Within a fit to the RPA's screening (on r²SCAN's bands), Al5CuSe8 in F-43m, #216 is found to have an inverse range of the screening of 1.24 Å⁻¹.
Within a fit to the RPA's screening (on r²SCAN's bands), SnAg2SrS4 in I222, #23 is found to have an inverse range of the screening of 1.26 Å⁻¹.